Calculations on a Li_Al center in AlN (aluminum nitride) (charge +1, spin 3/2, about C3v symmetry, nucleus: Al with 4 N at 1.87 to 1.92 Å, 1.92 Å from the atom with the most spin, mean of 3 alike) with HSE yield a ²⁷Al CQ of 6.63 MHz, an EFG asymmetry parameter η of 0.11, a N↑ − N↓ in the atom's Voronoi cell of 0.001 electrons, a local s-channel spin population (PAW-sphere projection) of -0.003 electrons, a local p-channel spin population (PAW-sphere projection) of -0.003 electrons and a d-projected spin magnetization within the atom's PAW sphere of 0.005 electrons.
Calculations on the Ga_Al–Ge_Al complex in corundum (aluminium oxide) (charge 0, spin 1/2, about C3 symmetry, nucleus: Al with 6 O at 1.84 to 1.98 Å, 2.85 Å from the atom with the most spin, mean of 3 alike) with r2SCAN on HSE06 geometries (remark: this charge is never the stable one) yield a ²⁷Al CQ of 2.06 MHz and a N↑ − N↓ in the atom's Voronoi cell of -0.001 electrons.